First-principles data

Crystal & Space group & Case & Method & Remark & Substitution energy [eV] \\
\hline
ordered W$_{0.5}$Mo$_{0.5}$S$_2$ & R3m & In$_{Mo}$ defect, 1 of 4 replaced & DFT-r2SCAN & doubtful: it includes the strain energy of another functional's geometry & 5.5 \\
WS2 & - & Br substituting for S in a sheet, 1 in 24 & DFT-PBE & doubtful & 2.1 \\
lanthanum ruthenium phosphide (LaRu$_2$P$_2$) & I4/mmm & Sb$_{P}$ defect, 1 of 10 replaced & DFT-PBE & doubtful: it includes the strain energy of another functional's geometry & 1.7 \\
corundum-type In2O3 & R-3c & Si substituting for In, 1 in 12 & DFT-PBE & doubtful: it includes the strain energy of another functional's geometry & -1.4 \\
In$_2$GaP$_2$As & P3m1 & Hg$_{In}$ defect (site 4 of 4), 1 of 12 replaced & PBE+D3(BJ) & doubtful: it includes the strain energy of another functional's geometry & 1.3 \\
ordered Mg$_{0.75}$Zn$_{0.25}$O & R$\bar{3}$m & F$_{O}$ defect (next to 3 Mg and 3 Zn), 1 of 16 replaced & SevenNet-0 (machine-learned potential) & - & 1.1 \\
hafnium vanadium oxide (HfVO$_4$) & Cmmm & Ti$_{Hf}$ defect, 1 of 4 replaced & DFT-PBE & doubtful: it includes the strain energy of another functional's geometry & 0.9 \\
Pd & Fm-3m & Pt substituting for Pd, 1 in 27 & DFT-PBE & - & -0.1 \\
scandium indium oxide (ScIn$_3$O$_6$) & R3 & Cd$_{Sc}$ defect, 1 of 4 replaced & DFT-PBEsol & - & 7.9 \\
chalcopyrite CGSe & - & Zn$_{Ga}$ defect, 1 of 8 replaced & MACE-MPA-0 (machine-learned potential) & - & 0.1 \\
HfC (hafnium(IV) carbide) & I4/mmm & N$_{C}$ defect, biaxial ε$_∥$ = +0.5% on (001), doping level 1/16 & SevenNet-0 (machine-learned potential) & - & -2.1 \\
tantalum tungsten nitride (TaWN$_2$) & Pmm2 & Sb$_{Ta}$ defect, 1 of 8 replaced & DFT-PBEsol & - & 5.3 \\
1T-titanium(IV) selenide & P$\bar{3}$m1 & Zr$_{Ti}$ defect, 1 of 9 replaced & optB88-vdW & doubtful: it includes the strain energy of another functional's geometry & -0.6 \\
ordered Al$_{0.5}$Ga$_{0.5}$H$_3$ & Imma & Hg$_{Al}$ defect, 1 of 4 replaced & MACE-MPA-0+D3(BJ) (machine-learned potential) & - & 2.7 \\
Ti2Ga & P63/mmc & In substituting for Ga, 1 in 12 & PET-OMat-S (machine-learned potential) & - & 1.0 \\
barium tin sulfide (BaSnS$_2$) & P2$_1$/c & La$_{Ba}$ defect, 1 of 8 replaced & PBE+D3(BJ) & doubtful: it includes the strain energy of another functional's geometry & 0.6 \\
indium gallium sulfide (In$_5$GaS$_6$) & - & Ge$_{In}$ defect (site 2 of 3) in a sheet, 1 of 15 replaced & DFT-r2SCAN & doubtful & 2.0 \\
Sn3SiS8 & - & Bi substituting for Sn (site 2 of 2) in a sheet, 1 in 6 & optB86b-vdW & doubtful: it includes the strain energy of another functional's geometry & 1.3 \\
C & Fmmm & P substituting for C, 1 in 48 & r2SCAN+rVV10 & doubtful: the cells may differ in a second way, such as a distortion that only some of them made, so their differences needn't come from the stated change & 3.5 \\
ordered In$_{0.5}$Ga$_{0.5}$S$_{0.25}$Se$_{0.75}$ & P3m1 & Ge$_{Ga}$ defect (site 2 of 2), 1 of 8 replaced & SevenNet-l3i5+D3(BJ) (machine-learned potential) & - & 0.8 \\
WSeTe & P$\bar{6}$m2 & In$_{W}$ defect (next to 6 Se), 1 of 8 replaced & rev-vdW-DF2 & - & 3.1 \\
Al$_3$InGa$_2$P$_3$As$_3$ & Cm & Sn$_{P}$ defect (site 1 of 2), 1 of 9 replaced & DFT-PBE & doubtful: it includes the strain energy of another functional's geometry & 2.2 \\
PdAu intermetallic & R$\bar{3}$m & Pt$_{Au}$ defect, 1 of 16 replaced & MACE-MPA-0 (machine-learned potential) & - & 0.2 \\
Hg2ZnTe3 & C2 & Li substituting for Hg, 1 in 8 & DFT-PBE & - & -0.8 \\
lanthanum iridium silicide (LaIrSi$_3$) & I4mm & Ba$_{La}$ defect, 1 of 5 replaced & DFT-PBE & - & 1.5 \\
ordered Mg$_{0.5}$Cd$_{0.5}$Te & P$\bar{4}$m2 & Bi$_{Mg}$ defect, 1 of 8 replaced & DFT-PBEsol & - & 3.1 \\
TaAl$_3$ (tantalum trialuminide) & Cmmm & W$_{Ta}$ defect, 1 of 9 replaced & DFT-r2SCAN & - & 0.6 \\
SnGe$_2$SeTe$_2$ & P3m1 & Ga$_{Ge}$ defect (3-fold site), 1 of 8 replaced & PET-OMat-S (machine-learned potential) & - & -0.2 \\
gold indium telluride (AuInTe$_2$) & R3m & Sb$_{Te}$ defect (next to 3 Au and 1 In), 1 of 14 replaced & SevenNet-l3i5 (machine-learned potential) & - & 0.3 \\
Ga$_4$Sb$_3$Bi & P$\bar{4}$m2 & S$_{Sb}$ defect (site 2 of 2), 1 of 12 replaced & DFT-PBE & doubtful & -0.1 \\
defect chalcopyrite zinc gallium sulfide & - & Cd$_{Zn}$ defect, 1 of 5 replaced & DFT-r2SCAN & - & 0.4 \\
ordered Mg$_{0.25}$Cd$_{0.5}$Zn$_{0.25}$Te & Amm2 & Sb$_{Te}$ defect (next to 2 Cd, 1 Mg and 1 Zn), 1 of 16 replaced & MACE-MPA-0 (machine-learned potential) & - & 1.2 \\